{"compound": "NdOsSi3", "space_group": "I4mm", "method": "DFT-r2SCAN", "surface energy γ of the lowest-energy face in its most stable termination [J/m²]": 1.19}
{"compound": "alpha-Sn2Co3", "method": "DFT-r2SCAN", "cell volume per atom [Å³ per atom]": 15.3}
{"compound": "PtHfGe", "space_group": "P63mc, no. 186", "method": "DFT-r2SCAN", "cell volume per atom [Å³ per atom]": 18.7}
{"compound": "NiScY2", "space_group": "Pnma, no. 62", "system": "(010) facet", "method": "DFT-r2SCAN", "remark": "on (010), C next to Y, H to Sc and Y", "dissociative chemisorption energy of CH4 with fragments on neighbouring sites at the r²SCAN level [eV]": -1.39}
{"compound": "Ga2LiCsTe2S2", "space_group": "C2/m, no. 12", "method": "r²SCAN+rVV10", "formation enthalpy [eV/atom]": -0.95}
{"compound": "LiMg3InTe5", "space_group": "P1", "method": "derived from HSE06, and from the study of doping limits (r²SCAN+rVV10, against HSE06's band edges)", "Fermi energy range ΔEF between the two doping limits [eV]": 0.87}
{"compound": "AlGaZn4As2Se4", "space_group": "Pm, no. 6", "method": "DFT-r2SCAN", "magnetic moment [μB/atom]": 0.00}
{"compound": "Ir5Ce2Ba", "space_group": "R-3m, no. 166", "method": "DFT-r2SCAN", "remark": "the magnetic order is undecided", "magnetic moment [μB/atom]": 0.09}